Computed values

* V_Si close to the interface between nitrided SiO2 and the polar faces of 4H-SiC, 5.8 Å into the 4H-SiC from interface 1, the Si face, (0001), of 4H-SiC against nitrided SiO2, at a site bonded to 4 C: TASK (remark: one site in one model; the defect moves or rebonds away from this site; the same calculation in HSE06 missed its lab check) effective correlation energy U (charge -1) 0.86 eV
* V_In near the Al2O3/In-terminated InP(001) interface, 3.5 Å into the InP from interface 1, the upper cation-terminated (001) face of InP against Al2O3, site bonded to 4 P: r²SCAN (remark: one site in one model; includes a wider rearrangement of the stack; the same calculation in HSE06 missed its lab check) effective correlation energy U (charge -2) -0.59 eV
* interstitial O near the interface of amorphous Al2O3 on amorphous InGa3Zn2O8, 2.4 Å into the amorphous Al2O3 from interface 1, bonded to 3 Al + 1 O at charge 0, bonded to 4 Al at charge -2: HISS (remark: one site in one model; the same calculation in HSE06 missed its lab check) effective correlation energy U (charge -1) -0.67 eV
* N_O defect near the interface between amorphous HfO2 and the amorphous InGa3Zn2O8 beneath it, distance to interface 1 = 1.9 Å, in a-HfO2, nearest neighbors 3 × Hf, 1 × Zn: TASK (remark: one site in one model; includes a wider rearrangement of the stack; the same calculation in HSE06 missed its lab check) effective correlation energy U (charge +1) 0.51 eV, effective correlation energy U (charge 0) -0.61 eV
* H interstitial near the amorphous Y2O3/amorphous SiO2 interface, on the amorphous Y2O3 side of interface 2 at 5.6 Å, 1 O + 1 Y neighbours in the +1 state and 4 Y in the -2 state: r²SCAN (remark: one site in one model; the H stays a proton, with its electrons on the stack's own atoms; its depth differs with its charge; the same calculation in HSE06 missed its lab check) effective correlation energy U (charge 0) -2.06 eV, effective correlation energy U (charge -1) 3.61 eV
* a Ge vacancy near the interface of GeO2 on Ge(001), 0.9 Å into the Ge from interface 1, at a site bonded to 2 Ge + 2 O: HSE06 (remark: one site in one model; the defect moves or rebonds away from this site; includes a wider rearrangement of the stack; the carrier is trapped on other atoms nearby; not converged with the cell's size; this method missed its lab check) effective correlation energy U (charge -1) -0.71 eV
* N_O defect near the interface between amorphous Al2O3 and the amorphous In3GaZn2O8 beneath it, z = 6.9 Å into a-In3GaZn2O8 (z = 0 at interface 1), bonding neighbors: 1 Ga, 1 In, 2 Zn: r²SCAN (remark: one site in one model; includes a wider rearrangement of the stack; not converged with the cell's size; the same calculation in HSE06 missed its lab check) effective correlation energy U (charge +2) 0.10 eV, effective correlation energy U (charge +1) -0.20 eV, effective correlation energy U (charge 0) -0.49 eV
* Ga vacancy near the SiO2/GaN(1-100) interface, 3.4-Å depth into GaN relative to interface 2, bonded to 4 N atoms: HISS (remark: one site in one model; the same calculation in HSE06 missed its lab check) effective correlation energy U (charge -1) 0.48 eV, effective correlation energy U (charge -2) 0.78 eV
* interstitial O in amorphous In-Ga-O with an In/Ga atomic ratio of 3/1, at a site where it rests at charge 0 as a peroxide ion, with O bonded to In at 2.18 Å, In at 2.20 Å, In at 2.37 Å, and O bonded to Ga at 2.14 Å, In at 2.19 Å: HSE06 (relaxed in HSE06) (remark: a learned potential made the glass; not checked against measurements, and a related check on crystals missed; one site in one model) effective correlation energy U -1.57 eV
* As vacancy near the heterointerface of In0.5Al0.5As grown pseudomorphically on In0.5Ga0.5As(001), z = 8.1 Å into In0.5Al0.5As, with z = 0 at interface 2, site surrounded by 2 Al and 2 In nearest neighbours: TASK (remark: one site in one model; the same calculation in HSE06 missed its lab check) effective correlation energy U (charge 0) -0.25 eV
* interstitial H near the interface of Al2O3 on cation-terminated In0.5Ga0.5As(001), 4.4 Å into the amorphous Al2O3 from interface 1, the upper cation-terminated (001) face of In0.5Ga0.5As against Al2O3, bonded to 1 O at charge +1, bonded to 1 Al at charge -1: HISS (remark: one site in one model; not converged with the cell's size; its depth differs with its charge; the same calculation in HSE06 missed its lab check) effective correlation energy U (charge 0) -4.45 eV
* O interstitial near the amorphous HfO2/amorphous Al2O3 interface, depth of 1.5 Å in amorphous Al2O3 from interface 1, 2 O neighbor(s) in charge state +2, 2 Al and 1 Hf neighbor(s) in charge state -2: r²SCAN (remark: one site in one model; not converged with the cell's size; the same calculation in HSE06 missed its lab check) effective correlation energy U (charge 0) 2.38 eV, effective correlation energy U (charge -1) -1.09 eV
* V_O near the interface of amorphous SiO2 deposited on monolayer MoS2, 6.5 Å deep in the a-SiO2 layer measured from interface 2, bonded to 2 Si: r²SCAN+rVV10 (remark: one site in one model; a nearby site is lower; a lower state of another sort isn't counted; includes a wider rearrangement of the stack; not converged with the cell's size; the same calculation in HSE06 missed its lab check) effective correlation energy U (charge +1) -2.79 eV
* N-vacancy defect near the interface between Si3N4 and Si(111), 2.4 Å deep in the a-Si3N4 layer measured from interface 1, bonded to 3 Si: r²SCAN (remark: one site in one model; the defect moves or rebonds away from this site; the same calculation in HSE06 missed its lab check) effective correlation energy U (charge 0) -2.56 eV
* O interstitial near the amorphous HfO2/amorphous In2O3 interface, 1.7 Å into the amorphous HfO2 from interface 2, bonded to 2 In + 1 O at charge +2, bonded to 2 Hf + 1 In at charge -2: TASK (remark: one site in one model; not converged with the cell's size; its depth differs with its charge; the same calculation in HSE06 missed its lab check) effective correlation energy U (charge +1) -0.25 eV
* Al vacancy near the heterointerface of Al0.5Ga0.5N grown pseudomorphically on GaN(0001), 1.0 Å deep in Al0.5Ga0.5N, from interface 2 (N-polar (000-1) GaN against Al0.5Ga0.5N), 4-fold N coordinated: TASK (remark: one site in one model; the same calculation in HSE06 missed its lab check) effective correlation energy U (charge -1) 0.46 eV, effective correlation energy U (charge -2) 0.36 eV
* near-interface In_P in the pseudomorphic In0.5Ga0.5As/InP(001) heterostructure, 5.2-Å depth into InP relative to interface 1, bonded to 4 In atoms: r²SCAN (remark: one site in one model; not converged with the cell's size; the same calculation in HSE06 missed its lab check) effective correlation energy U (charge +1) 0.28 eV
* Ga vacancy near the interface of coherently strained Al0.25Ga0.75N on GaN(0001), GaN (0001) Ga-face against Al0.25Ga0.75N, interface 1, 1.0 Å into GaN, site bonded to 4 N: HSE06 (remark: one site in one model; the defect moves or rebonds away from this site; a broken-symmetry spin state; this method missed its lab check) effective correlation energy U (charge +2) -0.06 eV, effective correlation energy U (charge +1) -0.17 eV
* H_i near the HfO2/InAs(001) interface with In termination, 2.1 Å into the InAs from interface 1, the upper cation-terminated (001) face of InAs against HfO2, bonded to 1 As at charge +1, bonded to 1 In at charge -1: HSE06 (remark: one site in one model; this method missed its lab check) effective correlation energy U (charge 0) -0.31 eV
* an interstitial O2 molecule in amorphous In-Ga-Zn oxide (In:Ga:Zn = 2:1:1), at a site beside a void where it rests at charge 0 as a triplet O2 molecule, with O bonded to In at 2.56 Å, and O bonded to no metal: HSE06 (remark: a learned potential made the glass; not checked against measurements, and a related check on crystals missed; one site in one model) effective correlation energy U 0.29 eV
* interstitial H near the interface of Al2O3 on As-terminated GaAs(001), 8.8 Å into the GaAs from interface 1, the upper As-terminated (001) face of GaAs against Al2O3, bonded to 1 As + 1 Ga at charge +1, bonded to 1 Ga at charge -1: HISS (remark: one site in one model; the same calculation in HSE06 missed its lab check) effective correlation energy U (charge 0) -0.86 eV
* Ga_i at the a-SiO2/a-InGaZnO4 interface (model no. 2), on the a-SiO2 side, 2.3 Å from interface 2, bonds to O: 4 at charge +3, 1 at charge +1: r²SCAN (remark: one site in one model; not converged with the cell's size; its depth differs with its charge; the same calculation in HSE06 missed its lab check) effective correlation energy U (charge +2) -0.85 eV
* oxygen vacancy near the interface between amorphous Al2O3 and ZnO(11-20), 3.8-Å depth into ZnO relative to interface 1, bonded to 4 Zn atoms: TASK (remark: one site in one model; the same calculation in HSE06 missed its lab check) effective correlation energy U (charge +1) -0.88 eV
* O-vacancy defect near the HfO2(100) (orthorhombic)/SiO2 (amorphous) interface, 4.4 Å deep in the a-SiO2 layer measured from interface 1, bonded to 2 Si: HISS (remark: one site in one model; not converged with the cell's size; the same calculation in HSE06 missed its lab check) effective correlation energy U (charge +1) 0.05 eV
* a Si vacancy near the interface of SiO2 on Si0.75Ge0.25(110) strained to Si, 8.7 Å into the Si0.75Ge0.25 from interface 1, at a site bonded to 3 Ge + 1 Si: HISS (remark: one site in one model; not converged with the cell's size; the same calculation in HSE06 missed its lab check) effective correlation energy U (charge +1) 0.24 eV, effective correlation energy U (charge 0) 0.73 eV
* S_O near the a-HfO2/monolayer MoS2 interface, 1.2 Å deep in the a-HfO2 layer measured from interface 1, bonded to 3 Hf: HSE06+D3(BJ) (remark: one site in one model; includes a wider rearrangement of the stack; this method missed its lab check) effective correlation energy U (charge +1) -0.90 eV